Computed values

1. YbLu3O4Cl4 [Pm, No. 6]: rev-vdW-DF2 energy of mixing from YbOCl and LuOCl in the R-3m structure -0.036 meV/atom